| Crystal | Case | Method | Remark | Result |
|---|---|---|---|---|
| aqueous cleavage of the Si-O bond of Si(OSi(OH)3)F2-OSi(OH)3 (a cluster model of SiO2) by HF | associative attack at 1 molar etchant, with 3 more water molecules included explicitly | ωB97M-V/C-PCM//B3LYP-D4 | this method missed its lab check | complexation free energy at 25 °C (reactant complex minus separated reactants) 21.1 kJ/mol; first transition-state free energy with respect to infinitely separated reactants (silicon–fluorine bond formation and hydrogen transfer, 25 °C) 41.6 kJ/mol; ΔG of the first intermediate (adduct) vs. separated reactants at 25 °C 23.3 kJ/mol; G_rel of intermediate 2 (adduct, 25 °C, reference: reactants at infinite separation) 27.7 kJ/mol; Gibbs free energy of TS3 (Si-O bond cleavage) relative to the separated reactants at 25 °C 30.7 kJ/mol; G_rel of the product complex (25 °C, reference: infinitely separated reactants) 41.1 kJ/mol |
| cleavage of the Al–N bond by NH3 in water for the Al(OH)2(H2O)-NHAl(OH)2(H2O) cluster model of AlN | 3 additional explicit waters, etchant concentration 1 mol/L, via initial coordination of the entering group to the metal | r²SCAN-D4/SMD//B3LYP-D4 | this method missed its lab check; includes the metal's uptake of water; the metal may hold too few waters; forms with a further bridge, which can be much lower, were left out | complexation free energy at 25 °C (reactant complex minus separated reactants) -27.9 kJ/mol; ΔG of TS1 for Al-N bond formation at 25 °C with respect to the separate reactants 12.6 kJ/mol; ΔG(INT) relative to isolated reactants (bond unbroken, new metal-bound group other than H₂O, T = 25 °C) -11.7 kJ/mol; G_rel(TS2) at 25 °C (Al–N bond rupture, isolated reactants = 0) 35.6 kJ/mol; G_rel of the product complex (25 °C, reference: infinitely separated reactants) -39.4 kJ/mol |
| the aqueous cleavage of the Si-O bond of Si(OSiH3)(OH)2-OSiH3 (a cluster model of SiO2) by HF with H3O⁺ | 3 further explicit waters, etchant at 1 mol/L, its parts already together, associative path | PBE0-D3(BJ)/SMD//B3LYP-D4 | this method missed its lab check | complexation free energy at 25 °C (reactant complex minus separated reactants) 27.1 kJ/mol; free energy of activation from the separated reactants to the first transition state at 25 °C (Si–F bond formation with 3 hydrogen transfers) 72.6 kJ/mol; ΔG of the first intermediate (adduct) vs. separated reactants at 25 °C 26.8 kJ/mol; G(TS2) − G(separated reactants) for H transfer at 25 °C 55.5 kJ/mol; G_rel of intermediate 2 (adduct, 25 °C, reference: reactants at infinite separation) 48.4 kJ/mol; ΔG‡ for H transfer via TS3 measured from the separated reactants at 25 °C 47.9 kJ/mol |
| cleavage of the Si–C bond by aqueous F⁻ in the Si(NH2)3-CH2SiH3 cluster model of SiCN | associative attack at 1 molar etchant, with 3 more water molecules included explicitly | PBE0-D3(BJ)/SMD//B3LYP-D4 | this method missed its lab check | complexation free energy at 25 °C (reactant complex minus separated reactants) 23.0 kJ/mol; ΔG of TS1 for Si-F bond formation at 25 °C with respect to the separate reactants 73.2 kJ/mol; free energy ΔG of the reaction intermediate referenced to infinitely separated reactants (adduct, 25 °C) 57.7 kJ/mol; ΔG(isolated reactants → transition state 2) for Si–C cleavage accompanied by H transfer at 25 °C 146.7 kJ/mol; G_rel of the product complex (25 °C, reference: infinitely separated reactants) -34.0 kJ/mol |